First-principles data

With DFT (r2SCAN), we obtain for Sc$_3$ZrAs$_4$ (Cmmm, orthorhombic) a σ$_{abs}$/V for a small spherical nanoparticle in water at λ = 400–700 nm of 12 μm²/μm³ and a σ$_{abs}$/V for a small spherical nanoparticle in water at λ = 700–1350 nm of 7.6 μm²/μm³.

With DFT (r2SCAN), we obtain for SrLaC4 (C2/m) a σ$_{abs}$/V for a small spherical nanoparticle in water at λ = 400–700 nm of 12 μm²/μm³ and a σ$_{abs}$/V for a small spherical nanoparticle in water at λ = 700–1350 nm of 39 μm²/μm³.

With DFT (r2SCAN), we obtain for CaYPd6 (P-6m2) a σ$_{abs}$/V for a small spherical nanoparticle in water at λ = 400–700 nm of 13 μm²/μm³ and a σ$_{abs}$/V for a small spherical nanoparticle in water at λ = 700–1350 nm of 7.6 μm²/μm³.

With r2SCAN+rVV10, we obtain for Ba$_3$In$_4$Bi$_2$ (C2/m, monoclinic) a σ$_{abs}$/V for a small spherical nanoparticle in water at λ = 400–700 nm of 14 μm²/μm³ and a σ$_{abs}$/V for a small spherical nanoparticle in water at λ = 700–1350 nm of 4.5 μm²/μm³.

With DFT (r2SCAN), we obtain for La$_2$Ni$_5$Zn$_5$ (Pmmm, orthorhombic) a σ$_{abs}$/V for a small spherical nanoparticle in water at λ = 400–700 nm of 18 μm²/μm³ and a σ$_{abs}$/V for a small spherical nanoparticle in water at λ = 700–1350 nm of 4.9 μm²/μm³.

With DFT (r2SCAN), we obtain for LaRu4P4 (P4/mmm) a σ$_{abs}$/V for a small spherical nanoparticle in water at λ = 400–700 nm of 15 μm²/μm³ and a σ$_{abs}$/V for a small spherical nanoparticle in water at λ = 700–1350 nm of 6.5 μm²/μm³.

With DFT (r2SCAN), we obtain for Ni$_4$As (I4/m, tetragonal) a σ$_{abs}$/V for a small spherical nanoparticle in water at λ = 400–700 nm of 20 μm²/μm³ and a σ$_{abs}$/V for a small spherical nanoparticle in water at λ = 700–1350 nm of 5.1 μm²/μm³.

With DFT (r2SCAN), we obtain for La5RuIn2 (Pbam) a σ$_{abs}$/V for a small spherical nanoparticle in water at λ = 400–700 nm of 17 μm²/μm³ and a σ$_{abs}$/V for a small spherical nanoparticle in water at λ = 700–1350 nm of 5.8 μm²/μm³.